bare Pt(111) slab, surface Pt atom (bonded to 9 Pt, and to F of the adsorbate; 0.1 Å above the adsorbate-free surface's top heavy atom) beside the adsorbed product of the step WF6 → WF5* + F*, areal coverage of 0.94 per square nanometer by r2SCAN ΔSCF on r2SCAN+rVV10 geometries (remark: its lab check passed, but had no case like this; the program warned about the relaxation's electronic state; the product may have lower forms) → Pt 4f7/2 core-level binding energy relative to EF (calibrated against one experimental peak) 71.53 eV, Pt 4f7/2 BE shift from the substrate signal 0.47 eV, initial-state Pt 4f7/2 chemical shift referenced to the substrate signal 0.37 eV, relaxation contribution to the Pt 4f7/2 chemical shift with respect to the substrate peak 0.10 eV